Within HSE, C on Ge's site next to In on Ge's site in diamond-cubic Ge (space group Fd-3m) (at the measured lattice, charge -1, C3v symmetry) is found to have an average distance between the defect C and its 3 neighbouring Ge atoms in a supercell of 64 lattice sites sampled at a single k-point of 2.055 angstrom.